- Sc3RhZn2 in P4/mmm, on the lattice of Y3RhZn2: HSE06 lowest ω_opt(Γ) (< 0 if imaginary) 63.17 cm^-1
- CdLaAg2 in R-3m, #166: PET-OMAD-S (machine-learned potential) mean atomic volume 23.4 Å^3/atom
- rock-salt SrO: LDA calculated lowest direct band-gap energy E_dir 3.170 eV; vs experiment: smallest direct gap = 5.79 eV (NaCl type, single crystal, 2 K, direct gap at X point)
- WRuPtPd in Pmmm: PBEsol bulk modulus 305 GPa
- Mo7Ge in Pm-3, #200: LDA electronic density of states near the Fermi level (within about 0.2 eV) 0.825 states/eV per atom
- Ga3AlN3Sb in Cm, #8, (001)-plane biaxial strain: +1.2%: PBEsol lowest ω_opt(Γ) (< 0 if imaginary) 107.2 cm^-1
- Sc2In2AlN5 in R3m: PBEsol lowest ω_opt(Γ) (< 0 if imaginary) 83.83 cm^-1, average electronic part of the relative permittivity 8.580, phonon thermal conductivity perpendicular to the c-axis at 300 K 8.020 W m-1 K-1, directionally averaged long-wavelength refractive index 2.929, n_e − n_o -0.029
- Sr4Au2N in I4/mmm, #139: PBEsol formation enthalpy -0.60 eV atom⁻¹
- TiCu2Al in Fm-3m, #225, (001)-plane biaxial strain: +0.8%: HISS lowest ω_opt(Γ) (< 0 if imaginary) 148.7 cm^-1
- spinel ZnGa2O4 in Fd-3m, #227: r2SCAN length of lattice vector a 8.328 Å, D_calc 6.183 g/cm³, mean nearest-neighbor separation 1.976 Å, mean interatomic distance between gallium and its 6 nearest neighbouring atoms 1.990 Å; vs experiment: a = 8.34 Å (H1_1 (spinel type), diffraction), density = 6.17 g/cm³ (spinel, single crystal)
- MnCo2In in Fm-3m, #225: r2SCAN electronic density of states near the Fermi level (within about 0.2 eV) 0.993 states/eV per atom, mean Fermi speed 2.973 10⁵ m/s, spin polarisation in the vicinity of the Fermi level -56.94 %, largest atomic spin magnetic moment 3.478 Bohr magnetons
- Al2WO6 in P-31m, #162, (0001)-plane biaxial strain: -2.4%: r2SCAN+D3(BJ)-ATM static dielectric constant ε_0 20.9